{"formula": "In on Hf's site near the interface of amorphous HfO2 on amorphous InGa3Zn2O8", "case": "5.7 Å into the amorphous HfO2 from interface 2, at a site bonded to 7 O", "xc": "r2SCAN meta-GGA", "remark": "one site in one model; the glass itself may hold the carrier; includes a wider rearrangement of the stack; involves a charge at which the stack's own anions bond to each other; not converged with the cell's size; the same calculation in HSE06 missed its lab check", "+1/-1 trap level above the valence band edge of amorphous InGa3Zn2O8 [eV]": 0.09}